Compound & Space group & Case & Functional & Remark & Result \\
\hline
Cs2MgCdAs2 & P-4m2 & - & PBEsol & - & C44 11.70 GPa; ν$_{H}$ 0.203; polycrystalline longitudinal sound velocity 2.866 km s⁻¹; isotropic aggregate V$_{S}$ 1.750 km s⁻¹; θ$_{D}$ from the mean sound velocity 184.4 K \\
ScNi$_{5}$Al$_{4}$(110) slab & P4/mmm, tetragonal & t$_{film}$ = 6.1 Å & HSE06 & - & computed energy gap 0.00 eV \\
La3B4 & Immm & neutral B vacancy (site 2 of 2), 35-atom cell & HSE06 & - & density of states within about 0.4 eV of the Fermi energy 0.533 states/eV per atom \\
Ba$_{3}$SbO$_{6}$ & R$\bar{3}$, rhombohedral & Si$_{\mathrm{Sb}}$, substituted fraction x = 1/4 & r2SCAN & - & unit cell dimension a 6.338 Å; cell length c 14.75 Å; average distance from the impurity site to the 6 nearest atoms 1.773 Å; ΔV/V (per-atom volumes) -2.374 % \\
MgZrGa$_{2}$ & P4/mmm, tetragonal & Zn$_{\mathrm{Ga}}$, substituted fraction x = 1/16 & PBEsol & - & substitution energy 0.20 eV \\
In$_{3}$Ga$_{2}$AsSb$_{4}$ & C2, monoclinic & Si$_{\mathrm{Ga}}$ (site 2 of 2), substituted fraction x = 1/6 & r2SCAN & doubtful & substitution energy 1.41 eV \\
LaHCl$_{2}$ & R3m, rhombohedral & sheet, 3-layer stack & HSE06+D3 & doubtful & E$_{vac}$ − E$_{CBM}$ 2.57 eV \\
Pd9Al2Bi & P4/mmm & neutral Pd vacancy (site 1 of 4), 48-atom cell & r2SCAN & - & average displacement of first-nearest-neighbor atoms away from the defect site -0.038 Å; greatest distance moved by any host atom 0.070 Å \\
BaAg$_{2}$SnTe$_{2}$SSe & P1, triclinic & - & HSE06 & - & computed energy gap 1.03 eV \\
K$_{2}$ZrTaO$_{6}$ & Fm$\bar{3}$m, cubic & Zr$_{\mathrm{i}}^{0}$, 40-atom cell, chemical potentials of the pure elements & SOGGA & doubtful: it includes the strain energy of another functional's geometry & ΔE$_{f}$ -7.76 eV \\
MoPtPdNi(110) slab & P4mm, tetragonal & t$_{film}$ = 7.7 Å & r2SCAN & - & density of states within about 0.2 eV of the Fermi energy 1.107 states/eV per atom \\
Hf$_{2}$CrN$_{3}$(001) slab & Immm, orthorhombic & t$_{film}$ = 18.4 Å & r2SCAN+rVV10 & doubtful: it includes the strain energy of another functional's geometry & surface energy γ 3.06 J m-2 \\